HSE06 hybrid DFT predicts that SrC4H4O6·H2O (No. 4) has a calculated band gap of 6.52 eV.

Slack's formula on r2SCAN's elastic constants predicts that MoMg3N4 (No. 31) has a lattice thermal conductivity estimated with the Slack equation at 300 K of 6.4 W/m-K.

r2SCAN+rVV10 predicts that AuPt8 (No. 164) has a shear modulus of 56 GPa and a Young's modulus of elasticity of 157 GPa.

HSE06+D3 predicts that matlockite-type BiOI has a net magnetization of 0.00 μB per atom.

AMSET without the carriers' screening of phonons (r2SCAN's bands fitted to HSE06's, with spin-orbit coupling) gives InZnAsTe (No. 160) an n-type Seebeck coefficient S (10¹⁹ cm⁻³, 900 K, AMSET) of -133 μV/K, a polar optical phonon scattering rate of electrons in the pure crystal at 900 K of 39.2 per ps and a polar optical phonon (POP) fraction of intrinsic electron scattering at 900 K of 92 %.

When SrTiO3 (Pm-3m) is measured, the density is 5.118 g/cm³ (cubic perovskite, ceramic, X-ray (theoretical) density from measured unit cell volume, X-ray diffraction). r2SCAN+rVV10 gives cubic SrTiO3 (Pm-3m) a density of 5.15 g/cm^3, a decomposition energy (negative if stable) of -53 meV per atom and an E_coh per atom of 6.61 eV per atom.

ensemble Monte Carlo (on r2SCAN's valleys corrected by HSE06) gives CdMg2Te3 (No. 9) a transient electron drift velocity averaged over the initial 50 nm at 100 kV/cm of 2.57 10⁷ cm/s and a v_drift (electrons, F = 100 kV/cm) of 0.74 10⁷ cm/s.

a model fitted to full electron-phonon transport (PBEsol, on bands fitted to HSE06's) predicts that CuK2P (No. 63) has a peak directionally averaged thermoelectric power factor for electrons, predicted by a model fit to full matrix elements of 4.0 μW/(cm K²).

r2SCAN meta-GGA predicts that Al2GaTi (No. 139) has a λ × mean-squared phonon energy of 169 meV² and a logarithmic average phonon frequency ω_log in r2SCAN, including any spin-orbit correction of 26.0 meV.

r2SCAN meta-GGA predicts that W8Ti7 (No. 136) has a K0 of 210 GPa.

r2SCAN+rVV10 predicts that a ZnZr3N(001) slab (No. 63) has a γ_surf of 2.21 J/m².

r2SCAN+rVV10 gives a trigonal BiPO4(10-10) slab a γ_surf of 0.66 J/m².